formula & space group & case & functional & volume [Å³/atom] \\
\hline
NbW2MoSe8 & Pmm2 & -2% uniaxial deformation along [001] & GFN1-xTB (tight binding) & 18.4 \\